Computed values

Within r2SCAN meta-GGA, hexagonal Co2CuAgO4 in #187 is found to have a B0 of 196 GPa.
Within DFT (PBEsol), CaScCu2Sn2 in P-3m1 is found to have a B0 of 66 GPa.
Within HSE06 hybrid DFT, orthorhombic AlTaSi in #43 is found to have a B0 of 172 GPa.
Within PET-OMAD-S (machine-learned potential), trigonal PbLi2Se2 in #164 is found to have a B0 of 38 GPa.